Computed values

According to rev-vdW-DF2, Cu(C2H5)* → Cu(C2H4)* + H* on η2-CuAl(001) (Al/Cu-terminated, axis convention b < c < a) (remark: this method puts whole depositions too far uphill) has a reaction energy at infinite separation of the adsorbed species of 0.35 eV.

At the RPBE//r2SCAN+rVV10 level, the etch step (*O)Si(OH)3 + H2O(g) → *OH + Si(OH)4(g) (H2O breaking the last Si-O back bond, with a neighbouring group of the surface as the proton's relay; once the site has reacted with 2 H2O) on α-SiO2 (quartz) (10-10) with 7.6 vicinal Si–OH per nm² (simulation box with 1.31 nm² in-plane area) (remark: not checked against measurements) shows a ΔE_ads prior to reaction (< 0 when bound) of -0.36 eV, a ΔE (separated reactants → separated products) of -0.03 eV, a reaction energy from separated reactants to separated products at the most favorable site found of -0.10 eV, an E(adsorbed products) − E(separated reactants) of -0.16 eV and an energy required to desorb the volatile reaction product of 0.13 eV.

At the LAK on r2SCAN geometries level, a Zn atom (bonded to 4 O; 2.91 Å from the defect) at an O vacancy with one H 2.0 Å away (charge -1; as H on metal; the missing O was bonded to 1 In and 2 Ga; the metals nearest to the vacant site are Ga at 1.5 Å, In at 1.6 Å, Ga at 2.3 Å, Ga at 3.3 Å and Zn at 3.6 Å) in amorphous In-Ga-Zn-O (In:Ga:Zn = 1:4:1) (remark: such values missed their lab check; a learned potential made the glass; metals trap two of the electrons, and in HSE06 such forms are almost never as stable as charge +1) shows a ⁶⁷Zn quadrupolar coupling constant C_Q of -22.2 MHz.

At the r2SCAN+rVV10//rev-vdW-DF2 level, the reaction WH2Cp2* → WH2(Cp)* + (Cp)* on W(110) (remark: the same calculation in rev-vdW-DF2 missed its lab check; an adsorbate's ring lies on the surface, and has nearly left its metal; the barrier may be too low, as DFT didn't follow the whole path; the barrier may be far too high, as the path may not begin at the reactant's lowest pose; it probably has a faster way to split) shows an intrinsic activation energy of the surface step, from the adsorbed reactant of 0.41 eV.

At the r2SCAN level, In on Si's site next to Te on Si's site in diamond cubic Si (space group Fd-3m) (in its lowest form at each charge) shows a relaxation volume of the defect with charge 0 of 22.8 Å³, a formation energy sensitivity to equibiaxial tensile strain in the (001) plane for the defect with charge 0, ∂E_form/∂ε of -175 meV/%, a strain derivative of the defect formation energy for uniaxial stress along [110] (tensile strain positive), charge state 0, minimum over defect orientations of -105 meV/% and a maximum ∂E_form/∂ε over orientations, uniaxial tension along [110] with lateral relaxation, charge state 0 of -59 meV/%.

According to rev-vdW-DF2, an ordered monolayer of the thiol C12H26S (R-SH → RS* + ½ H2, R = dodecyl) on bare Al(111) surface (surface density 4.15 molecules per nm², 2 in each cell) has a N_gauche in the tails of 0 per cell, an average number of bonds anchoring the adsorbate to the surface of 2 per molecule and an average S–Al bond length (molecule–surface) of 2.46 Å.

According to LAK ΔSCF on r2SCAN geometries, a Zn atom (neighbours O at 1.93, 1.96, 2.17 and 2.38 Å; H at 1.66 Å; nearest metal In at 2.65 Å; 1.66 Å from the defect) at an O vacancy with one H 3.0 Å away (charge -1; as H on metal; the missing O was bonded to 1 In, 1 Ga and 1 Zn; the metals nearest to the vacant site are Zn at 1.6 Å, In at 2.0 Å, Ga at 2.5 Å, Zn at 3.1 Å and Zn at 3.5 Å) in a-InGaZnO4 model prepared by cooling at 270 K/ps (remark: not checked against measurements; a learned potential made the glass; it may ionize in a larger cell; metals trap two of the electrons, and in HSE06 such forms are almost never as stable as charge +1; includes a lasting rearrangement of the glass; without the cell's charged background, about 0.2 eV higher per unit of positive charge) has an E_B(Zn 2p) − ⟨E_B(Zn 2p, defect-free film)⟩ of 0.25 eV.

At the RPBE on rescaled r2SCAN geometries level, a freestanding 2.31 nm (111) film of TiAl (space group P4/mmm, No. 123) (orientations relative to the four-atom cell axes, thickness of 10 atomic planes, conduction along [1-10] at 300 K) (remark: not checked against measurements; a lower magnetic state may have been missed; functionals differ widely on its moments) shows a conductance per unit width in the ballistic limit (Fermi energy shifted by -0.2 eV) of 17.6 G₀/nm, a conductance per unit width in the ballistic limit (Fermi energy shifted by -0.1 eV) of 17.1 G₀/nm, a conductance per unit width in the ballistic limit (Fermi energy shifted by +0.1 eV) of 15.6 G₀/nm and a conductance per unit width in the ballistic limit (Fermi energy shifted by +0.2 eV) of 15.3 G₀/nm.

At the RPBE//rev-vdW-DF2 level, atomic Ta adsorbed on Si-terminated TaSi2(10-12) precovered with 3.9 Cl per nm² (1.53 nm² cell) (remark: the same calculation in rev-vdW-DF2 missed its lab check on clean surfaces; an adsorbed state may be short-lived) shows a formation energy against Ta(s) of 0.87 eV and a coverage-induced change in adsorption energy from the clean surface (positive if weaker) of 0.13 eV.

At the r2SCAN+rVV10 level, SnS2 (space group P-3m1, No. 164) (1T polytype, uniaxial tension along [2-1-10], all other stress components relaxed) (remark: past the first instability in r2SCAN+rVV10) shows a strain energy at 17.5% tensile strain of 162.3 meV atom⁻¹, a strain energy at 20% tensile strain of 198.2 meV atom⁻¹, a strain energy at 22.5% tensile strain of 235.0 meV atom⁻¹, a strain energy at 25% tensile strain of 272.2 meV atom⁻¹, a strain energy at 27.5% tensile strain of 309.4 meV atom⁻¹ and a strain energy at 30% tensile strain of 346.2 meV atom⁻¹.

According to r2SCAN+rVV10, the band of the antisymmetric C-H stretch of CH3 bonded to N (the highest in wavenumber of 3 such; 9 modes per cell) at the reacting site after the step Hf(NMe2)4 → Hf(NMe2)3* + NMe2* on Ru(0001), with a quarter layer of O in hcp hollows (2×2) (computational cell 1.0 nm² in area) (remark: such values missed their lab check in r2SCAN+rVV10; the product may have lower forms) has a ν̃_harm of the band's lowest-wavenumber component of 3031 cm⁻¹ and an upper end of the band's harmonic frequency range of 3127 cm⁻¹.

According to LAK on r2SCAN geometries, an O atom (bonded to 2 Ga and 1 Zn; 3.41 Å from the defect) at an O vacancy with one H 3.9 Å away (charge -1; as H on metal; the missing O was bonded to 2 Ga and 1 Zn; the metals nearest to the vacant site are Zn at 1.2 Å, Ga at 1.8 Å, Ga at 2.2 Å, Zn at 3.1 Å and Zn at 3.6 Å) in amorphous In-Ga-Zn-O (In:Ga:Zn = 1:3:2) (remark: such values missed their lab check; a learned potential made the glass; metals trap two of the electrons, and in HSE06 such forms are almost never as stable as charge +1; includes a lasting rearrangement of the glass) has a ¹⁷O quadrupole coupling C_Q (eQV_zz/h) of 4.62 MHz.

At the HISS level, an O vacancy with added H and F near the interface of orthorhombic Hf0.5Zr0.5O2(100) on amorphous SiO2 (in o-Hf0.5Zr0.5O2, 0.7 Å away from interface 1) (remark: one site in one model; a lower state of another sort isn't counted; not checked against measurements) shows a H + F binding energy vs. free atoms, positive when bound, at fixed charge state +2 of 8.37 eV, a binding energy (positive if bound) relative to a free H atom and a free F atom (Fermi level at the VBM of orthorhombic Hf0.5Zr0.5O2) of 8.37 eV and a binding energy (positive if bound) relative to a free H atom and a free F atom (Fermi level at mid-gap of orthorhombic Hf0.5Zr0.5O2) of 8.37 eV.

At the HSE06 on r2SCAN geometries level, an In atom (bonded to 4 O and 1 H; to 6 O without the defect; 1.92 Å from the defect) at interstitial H (charge -1; as H on metal; nearest metals In at 1.9 Å, In at 1.9 Å, In at 2.5 Å, In at 3.1 Å and In at 3.4 Å) in amorphous In-Zn mixed oxide with a molar In-to-Zn ratio of 2:1 (remark: such values missed their lab check, which had only other elements; a learned potential made the glass; the structure isn't a minimum in HSE06; usually not the lowest form at this charge; includes a lasting rearrangement of the glass) shows a nuclear quadrupole interaction constant C_Q(¹¹⁵In) of 228 MHz.

At the PBEsol level, the band of the umbrella of GeH3 bonded to Ge (one mode per cell) at the reacting site after the step GeH4(g) → GeH3* + H* (at the two atoms of one dimer (bare Ge and bare Ge)) on germanium (001) (clean, 2x1 reconstruction) (computational cell 2.6 nm² in area) (remark: the product may have lower forms) shows a wave number (harmonic) of 733 cm⁻¹.

At the LDA level, wurtzite ZnO alloyed with Ca at 25% of the cation sites ((0001) film, +3% biaxial strain, one Zn36Ca12O48 SQS, single-domain) (remark: not checked against measurements) shows an elastic stiffness coefficient c11 (Voigt notation) of 179 GPa, an elastic stiffness coefficient c12 (Voigt notation) of 113 GPa, an elastic stiffness coefficient c13 (Voigt notation) of 99 GPa, an elastic stiffness coefficient c33 (Voigt notation) of 124 GPa and an elastic stiffness coefficient c44 (Voigt notation) of 44 GPa.

According to CCSD(T)//ωB97X-D3(BJ), the gas-phase dissociative electron attachment e⁻ + ZrCpF2 → ZrF2 + Cp⁻ (remark: not checked against measurements; a ground state's spin is unsure) has a thermodynamic energy threshold E_thr at 0 K of 2.95 eV.

According to rev-vdW-DF2//r2SCAN+rVV10, the reaction Zn(CH3)* + F* + Al(CH3)3(g) → Zn(CH3)2* + AlF(CH3)2(g) at a top Zn atom (originally bonded to 5 F) on ZnF2(101) surface (periodic surface cell, 1.32 nm² in area) (remark: not checked against measurements; a state may be metastable) has a ligand-uptake reaction energy of -0.13 eV.

According to PBEsol, Co/Ni(2 ML)/Cu(100) (single adatom, pseudomorphic film) (remark: the added element's arrangement is assumed) has a closest Ni separation at the energetically most favourable adsorption site of 2.26 Å, a z_ad − z_top(clean) at the lowest-energy site of 1.36 Å, a Bader charge q in the most favorable site of 0.14 e and a magnitude of the adatom's Hirshfeld magnetic moment (spin only) at the lowest-energy site of 2.13 μ_B.

At the PBEsol on HSE06 geometries level, the Tc_{Si} defect in beta-Si3N4 (charge +1, spin 1, about Cs symmetry, nucleus: Si with 4 N at 1.72 to 1.75 Å, 3.09 Å from the atom with the most spin, mean of 2 alike) shows a ∫(ρ↑ − ρ↓) dV over the atom's Voronoi cell of 0.014 electrons.

At the HSE06 level, Ti_{Mg}-V_{Mg} in MgO (charge +1, spin 1/2, about Cs symmetry, nucleus: O with 5 Mg at 2.01 to 2.07 Å, 3.06 Å from the atom with the most spin, mean of 2 alike) (remark: HSE06, which gave the structure, may spread the hole too far) shows an isotropic ¹⁷O hyperfine constant A_iso of -3.75 MHz, a ¹⁷O dipolar hyperfine coupling T (A∥ = a_iso + 2T) of -5.73 MHz, an electric quadrupole interaction constant eQV_zz/h of O-17 of 1.09 MHz, an asymmetry parameter of the electric-field-gradient (EFG) tensor of 0.47, a ∫(ρ↑ − ρ↓) dV over the atom's Voronoi cell of 0.033 electrons and a site-projected net spin of s character (PAW sphere) of 0.001 electrons.

According to r2SCAN, an O atom (bonded to 3 Ga; 3.44 Å from the defect) at an O vacancy (charge +2; the missing O was bonded to 3 Ga; nearest metals Ga at 1.6 Å, Ga at 2.5 Å, Ga at 2.7 Å, Ga at 3.2 Å and Ga at 3.3 Å) in Ga2O3 in the amorphous phase (remark: such values missed their lab check; a learned potential made the glass) has a ¹⁷O quadrupole coupling C_Q (eQV_zz/h) of 7.00 MHz and an EFG tensor asymmetry of 0.32.

At the G0W0@ωB97X-D3(BJ)//ωB97X-D3(BJ) level, gaseous Ga(acac) (name: (acetylacetonato)gallium) shows a binding energy of occupied level 1, counted from the highest, with levels of like energy grouped of 8.5 eV.

According to HSE06 on r2SCAN geometries, an O atom (bonded to 1 In and 3 Zn; 3.42 Å from the defect) at an O vacancy with one H 3.4 Å away (charge -1; as H on metal; the missing O was bonded to 4 Zn; the metals nearest to the vacant site are In at 1.8 Å, Zn at 1.9 Å, Zn at 1.9 Å, Zn at 2.7 Å and Zn at 3.1 Å) in amorphous In-Zn mixed oxide with a molar In-to-Zn ratio of 1:3 (remark: such values missed their lab check; a learned potential made the glass; it may ionize in a larger cell; metals trap two of the electrons, and in HSE06 such forms are almost never as stable as charge +1) has a ¹⁷O quadrupole coupling C_Q (eQV_zz/h) of -1.94 MHz.

At the HSE06 level, Sn_{Ga}-H_{i} in GaN (charge +1, spin 1/2, about Cs symmetry, nucleus: Sn with 3 N at 2.07 to 2.08 Å, part of the defect and with the most spin) (remark: this charge is never the stable one; the isotropic part lacks core polarization) shows a Fermi contact term of the ¹¹⁹Sn hyperfine interaction of -10971 MHz and a ¹¹⁹Sn dipolar hyperfine coupling T (A∥ = a_iso + 2T) of -300 MHz.

According to harmonic transition-state theory on r2SCAN+rVV10//rev-vdW-DF2, the reaction CH3OH* → CH3* + OH* on Mo(110) precovered with 2.3 (Cp) per nm² (slab area 1.75 × 10⁻¹⁴ cm² per cell) (remark: the same calculation in rev-vdW-DF2 missed its lab check on clean surfaces' barriers) has a decadic logarithm of the forward rate coefficient in s⁻¹ at 200 °C of 4.7, a decadic logarithm of the forward rate coefficient in s⁻¹ at 300 °C of 6.4, a decadic logarithm of the forward rate coefficient in s⁻¹ at 400 °C of 7.5 and a log10 of the reverse rate coefficient in s⁻¹ per surface site at 300 °C, for unit coverages of the reacting species of -12.6.

At the HSE06 level, the Ge_{Se} defect in rhombohedral Bi2Se3 (6c Wyckoff site, 3 Bi neighbors, mean distance 2.85 Å) (remark: spin-orbit coupling matters here, and is left out; a charge may not be stable; this method missed its lab check) shows a (0/2-) thermodynamic transition level above the valence band edge of 0.72 eV and a (0/2-) thermodynamic transition level below the conduction band edge of 0.12 eV.

According to r2SCAN, Mg_{Al}-Sc_{Al} in AlN (charge -1, atom: N with 2 Al at 1.83 Å, 1 Sc at 2.00 Å and 1 Mg at 2.04 Å, 2.0 Å from the defect) has a net Bader charge on N in the ground state of -2.20 e and a change in N Bader charge relative to the perfect crystal of 0.20 e.

At the r2SCAN on HSE06 geometries level, N_{O}-Si_{Hf} in polar orthorhombic HfO2 (space group Pca21, No. 29) (charge 0, spin 1/2, on the O site with 3 Hf at a mean 2.10 Å, about C1 symmetry, nucleus: Hf with 6 O at 2.10 to 2.22 Å and 1 N at 2.24 Å, 2.24 Å from the atom with the most spin) (remark: this charge is never the stable one; the electron may be partly the host's own) shows a ∫(ρ↑ − ρ↓) dV over the atom's Voronoi cell of -0.005 electrons.

According to harmonic transition-state theory on RPBE//rev-vdW-DF2, the reaction AlH2(Me-amd)* → AlH(Me-amd)* + H* on Al-terminated NiAl(100) (Me-amd: N,N'-dimethylacetamidinate) has a decadic logarithm of the forward rate coefficient in s⁻¹ at 200 °C of 8.2, a decadic logarithm of the forward rate coefficient in s⁻¹ at 300 °C of 9.2, a decadic logarithm of the forward rate coefficient in s⁻¹ at 400 °C of 9.8, a log10 of the reverse rate coefficient in s⁻¹ per surface site at 300 °C, for unit coverages of the reacting species of 8.7 and a log10 of the reaction probability per incident gas molecule at 300 °C of 0.0.

According to PBEsol on HSE06 geometries, B_{Ge}-F_{i} in zinc-blende SiGe (an ordered alloy, charge -1, spin 1/2, about Cs symmetry, nucleus: Si with 4 Ge at 2.35 to 2.40 Å, 2.35 Å from the atom with the most spin) (remark: this charge is never the stable one; probably depends on the cell's size) has a ∫(ρ↑ − ρ↓) dV over the atom's Voronoi cell of 0.035 electrons.

At the r2SCAN on r2SCAN+rVV10 geometries level, an N atom (bonded to 2 C and Si, and to Zr of the surface; one of 2 alike) of intact adsorbed SiH(NMe2)3 on hydroxylated (-111) surface of monoclinic ZrO2 with 4.5 bridging OH groups per nm² (coverage 0.75 × 10¹⁴ cm⁻²) (remark: a bond of the surface opens) shows a net Bader charge of the nitrogen atom in the ground state of -1.50 e, a Bader charge of N with the core hole (hole charge included) of -1.32 e, a number of electrons gained by the adsorbate on core-hole formation from Bader analysis, which overestimates the charge transfer of 0.15 and a range of initial-state N 1s core-level shifts among like atoms (max − min) of 0.11 eV.